Calculated properties

When Ac2PtO4 [Cmce] is calculated with r²SCAN, the electrons per atom (filled shells, O 2p) is 4.7 and the band centre from the valence band top (filled shells, O 2p) is -2.51 eV.
When CoNiPt [P21/m] is calculated with r²SCAN, the electrons per atom (filled shells, Co 3d) is 7.7, the band centre from the Fermi level (filled shells, Co 3d) is -2.73 eV, the electrons per atom (filled shells, Ni 3d) is 8.8, the band centre from the Fermi level (filled shells, Ni 3d) is -2.26 eV, the electrons per atom (filled shells, Pt 5d) is 9.0 and the band centre from the Fermi level (filled shells, Pt 5d) is -4.01 eV.